Simulation summary

Fe-doped 2H-WS2 (P63/mmc) with 4.17% of W sites substituted (7.7×10²⁰ cm⁻³), bulk layered crystal, periodic array of neutral dopants, at the undoped r2SCAN+rVV10 lattice, site symmetry -6m2, no spin-orbit coupling
functional: r2SCAN on r2SCAN+rVV10 geometries
remark: not checked against measurements; another form is close in energy, and other methods may prefer it; the valence band edge is ill-defined
computed mean energy of the second-lowest majority-spin in-gap impurity band relative to the VBM: 0.59 eV
computed bottom of the second-lowest majority-spin impurity band in the gap above the valence band edge: 0.47 eV
computed top of the second-lowest in-gap impurity band (majority spin) vs. VBM: 0.64 eV
filled fraction of the second-lowest in-gap impurity band (majority spin): 0.0 %
fraction of the second-lowest majority-spin impurity band in the gap localized on Fe: 8 %
contribution of the neighbors of Fe to the second-lowest majority-spin impurity band in the gap: 13 %

a-GeSe, one He atom, at one cell's lowest site, centred 3.37 Å from the nearest atom of the undisturbed glass, closest contact He to Se 3.42 Å, at rest
functional: r2SCAN+rVV10
remark: a learned potential made the glass
ω_harm of the guest (highest mode, fixed host): 130 cm^-1
guest harm. vib. freq. (2nd highest, glass fixed): 70 cm^-1

SeZn, Ga_{Zn} defect, charge +1, no free-carrier scattering, 1e20 defects/cm³
functional: PBEsol (partly with r2SCAN force constants) + T-matrix and Boltzmann transport
remark: the same calculation in r2SCAN missed its lab check on dopants that give free carriers; the defect's scattering is probably a little low
lattice thermal conductivity reduction at room temperature: 5.0 %
additional thermal resistivity at room temperature: 2.9 m K/kW

reaction RhCl3* → RhCl2* + Cl* on Si-terminated MnP-type RhSi(011) (axes b < a < c) precovered with 7.6 CH3 per nm², 1.58 nm² cell
functional: harmonic transition-state theory on RPBE//rev-vdW-DF2
remark: the layer rearranges into a higher form than its reference, and a lower one may exist; the search may have missed a lower arrangement of the layer; may be too fast, as any rise to the separated fragments isn't counted
base-10 logarithm of the reaction probability per incident gas molecule at 300 °C, if not blocked by the layer: -9.0

Al3Ru2 in I4/mmm, #139, Rh_{Ru} defect
functional: RPBE on r2SCAN geometries
remark: not checked against measurements
defect formation energy of dissolved Rh, chemical potentials fixed by bulk Rh and bulk Ru: -0.76 eV

Ba-substituted Pbca Hf0.5Zr0.5O2 (antipolar orthorhombic), Ba/(all cations) = 3.12%, compensating O vacancy site fraction = 1.56%, clamped to the polar phase's (111) plane at -1% biaxial strain, in its own lowest orientation, one quasi-random Zr16Hf15BaO63 cell
functional: r2SCAN+rVV10
mean atomic charge of Ba from Bader analysis: 1.53 e
mean atomic charge of Hf from Bader analysis: 2.72 e
mean atomic charge of Zr from Bader analysis: 2.68 e
mean atomic charge of O from Bader analysis: -1.35 e

hydroxylated α-cristobalite SiO2(101) (single silanols, 4.9 OH/nm²), band of the symmetric C-H stretch of CH3 bonded to N (4 modes per cell) at the reacting site after the step O-SiMe3* + ZrCp(NMe2)3 → O-Zr(C5H5)(NMe2)2* + SiMe3(NMe2) (earlier: SiMe3(NMe2) binds at O-H and loses NMe2 as HNMe2), 1.6 nm² cell
functional: r2SCAN+rVV10
remark: not checked against measurements; the product may have lower forms
per-cell infrared absorption intensity for light polarized normal to the surface: 36 km/mol

surface-fluorinated β-Ga2O3(010), 11.6 F nm⁻², ligand transfer F* + SiH2Cl2 → Cl* + SiH2FCl, which hands Cl to a top Ga atom (originally bonded to 3 F and 2 O), 1.37 nm² cell
functional: rev-vdW-DF2//r2SCAN+rVV10
remark: not checked against measurements; the surface is metastable, as it has a lower form
reactant adsorption energy before reaction (negative means binding): -0.59 eV
ΔE_rxn (separated reactants → adsorbed products, before desorption): -0.76 eV

the reaction Al(C2H5)3* → Al(C2H5)2* + C2H5* on Al/Rh-terminated RhAl(110) precovered with 3.0 CH2CHCH2 per nm², 1.01 nm² cell
functional: harmonic transition-state theory on optB88-vdW//rev-vdW-DF2
remark: the same calculation in rev-vdW-DF2 missed its lab check on clean surfaces' barriers; the barrier may be too high, as the path starts above the reactants' lowest state; no saddle was found on the path; may be too fast, as any rise to the separated fragments isn't counted
base-10 logarithm of the reaction probability per incident gas molecule at 300 °C, if not blocked by the layer: -2.0

α-Ga2O3 (R-3c) doped with Ge on 3.12% of the Ga sites (1.3×10²¹ cm⁻³), periodic array of neutral dopants, at the undoped r2SCAN lattice, no spin-orbit coupling
functional: LAK on r2SCAN geometries
remark: not checked against measurements
root-mean-square matrix element for electron scattering by dopants, multiplied by the cell volume, at wavevector transfer 0.70 Å⁻¹ and 1.31 eV from the band edge: 62 eV Å³

Al(CH3CH(CH2)CH3)2(EtCp)_ads → Al(CH3CH(CH2)CH3)(EtCp)_ads + CH3CH(CH2)CH3_ads on the Al/Ru-terminated RuAl (110) surface
functional: optB88-vdW//rev-vdW-DF2
remark: the same calculation in rev-vdW-DF2 missed its lab check; an adsorbate's ring lies on the surface, and has nearly left its metal
reaction barrier measured from the adsorbed reactant: 0.30 eV

gaseous Ti(OEt)3, name: triethoxotitanium
functional: G0W0@ωB97X-D3(BJ)//ωB97X-D3(BJ)
remark: not checked against measurements
electron binding energy of occupied level 7, numbered downward from the highest with degenerate levels taken together: 14.2 eV
electron binding energy of occupied level 8, numbered downward from the highest with degenerate levels taken together: 14.4 eV
electron binding energy of occupied level 9, numbered downward from the highest with degenerate levels taken together: 15.4 eV
electron binding energy of occupied level 10, numbered downward from the highest with degenerate levels taken together: 15.6 eV
electron binding energy of occupied level 11, numbered downward from the highest with degenerate levels taken together: 15.8 eV
electron binding energy of occupied level 12, numbered downward from the highest with degenerate levels taken together: 15.9 eV

bilayer of WSiGeN4 (N-Si-N-W-N-Ge-N from the bottom) on MoSi2N4 in AbBcBbA CbBaBbC stacking, sites lettered from the bottom, anions in capitals, strained to a common lattice
functional: r2SCAN+rVV10
remark: not checked against measurements
energy relative to AbBcBbA BaAcAaB stacking: 44.37 meV per unit cell
interlayer gap Δz between the interfacial atomic planes: 3.128 Å
potential step ΔV (upper minus lower vacuum): -556.0 mV
frequency of the shearing vibration between rigid layers: 8.7 cm^-1
rigid-layer compressional mode frequency: 28.1 cm^-1
electron transfer between the layers (positive when the upper layer gains electrons): -0.02 ×10¹² cm⁻²

A-type La2O3, vanadium on the lanthanum site, net spin 0 μB at charge +2 and 1 μB at charge +1
functional: DD-r2SCAN
remark: the host also self-traps holes; such values missed their lab check
photoluminescence linewidth at 0 K for recombination of a valence-band hole with the defect in charge state +1: 0.54 eV

HfO4Zr in Pc, #7, N_{i} defect, net spin 1 μB at charge +2 and 0 μB at charge +1, in a metastable form at charge +1
functional: HSE06 hybrid DFT
remark: such values missed their lab check
emission bandwidth at 0 K for electron capture by a center of charge +2: 0.66 eV

an extra Rh atom in phosphosilicate glass with one P to eight Si, charge 0, mean over cells' lowest sites
functional: r2SCAN meta-GGA
remark: the glass is a bond-switching model
Bader partial charge of rhodium: 0.25 e
net magnetic moment (spin): 1 μB

GaN(0001), with H on three in four of the top Ga atoms, recoil ejection of H from the surface, kick along the outward normal to the H atom, which has 1 H-Ga bond to the surface and is outermost, 1.05 nm² cell at 0 K, one trajectory after a recoil of 3.63 eV
functional: r2SCAN molecular dynamics
outward z-displacement of H at time 2.15 fs: 0.53 Å
outward z-displacement of H at time 4.93 fs: 1.06 Å
outward z-displacement of H at time 9.04 fs: 1.58 Å
outward z-displacement of H at time 13.83 fs: 2.02 Å

Si3N4 on Si(001), Si atom (bonded to 1 H at 1.50 Å and 3 N at 1.67 to 1.74 Å; bonded to the added H; 1.8 Å into the amorphous Si3N4 from the interface) at an N vacancy with added H (charge 0; 0.3 Å into the amorphous Si3N4 from the interface) in a stack
functional: r2SCAN ΔSCF on HSE06 geometries
remark: atoms' shifts narrowly missed their lab check; one small model of the interface; atoms move off their sites; the frozen core made Si's shifts 12% too large in test molecules; includes this model's interface dipole
Si 2p XPS chemical shift from the mean binding energy inside the defect-free silicon: 2.14 eV

amorphous In-Zn oxide (In:Zn = 1:2), In atom (bonded to 5 O; to 6 O without the defect; 2.75 Å from the defect) at an O vacancy holding two H (charge 0; as two H on metals; the missing O was bonded to 2 In and 2 Zn; nearest metals In at 2.1 Å, Zn at 2.2 Å, Zn at 2.4 Å, In at 2.8 Å and Zn at 3.0 Å)
functional: r2SCAN meta-GGA
remark: such values missed their lab check, which had only other elements; a learned potential made the glass; includes a lasting rearrangement of the glass
¹¹⁵In NMR quadrupolar coupling parameter C_Q: 186 MHz
asymmetry parameter of the nuclear quadrupole interaction: 0.53

the gas-phase dissociative ionization e⁻ + AsMe2(OtBu) → AsMe2⁺ + OtBu + 2 e⁻
functional: B2GP-PLYP-D3(BJ)//ωB97X-D3(BJ)
remark: not checked against measurements
thermodynamic threshold (T = 0 K): 11.01 eV

Al(CH3CH(CH2)CH3)I2 adsorbed on Al/Cu-terminated η2-CuAl(001) (axes b < c < a)
functional: optB88-vdW//rev-vdW-DF2
remark: the same calculation in rev-vdW-DF2 missed its lab check on binding energies
ΔG of adsorption at 200 °C and a pressure of 10 Pa, harmonic adsorbate model: -1.17 eV
ΔG of adsorption at 300 °C and a pressure of 10 Pa, harmonic adsorbate model: -0.88 eV
ΔG of adsorption at 400 °C and a pressure of 10 Pa, harmonic adsorbate model: -0.60 eV

N2OSi2 in Cmc2_1, #36, P_{Si} defect, charge -1, C1 symmetry, atom: the defect's P, with 1 O and 2 N as neighbours
functional: r2SCAN meta-GGA
Einstein wavenumber ν̃_E in the stiffest direction with the remaining atoms held fixed: 595 cm^-1
second-highest vibrational wavenumber from the single-atom partial Hessian (all other atoms frozen): 428 cm^-1
Einstein wavenumber along the softest principal axis (all other atoms fixed): 413 cm^-1

amorphous oxide of In and Ga in the atomic ratio 1:5, Ga atom (bonded to 5 O at 1.82 to 2.34 Å), defect-free, quenched sample 4
functional: LAK on r2SCAN geometries
remark: such values missed their lab check; a learned potential made the glass; the sign means little, as η is near 1
⁷¹Ga quadrupolar coupling constant C_Q: 28.8 MHz

aqueous NH3-assisted H2O2 oxidation of the Si-H bond of SiH(GeH3)2-H, a cluster model for SiGe, 3 further explicit waters, etchant at 1 mol/L, its parts already together, multistep oxidation
functional: ωB97M-V/C-PCM//B3LYP-D4
remark: this method missed its lab check
Gibbs energy of activation at 25 °C taken as the largest increase from the reactants or any preceding minimum: 119.0 kJ/mol
log10 of the pseudo-first-order Eyring rate constant per bond in s⁻¹ at 25 °C and 1 mol/L preassociated etchant: -8.1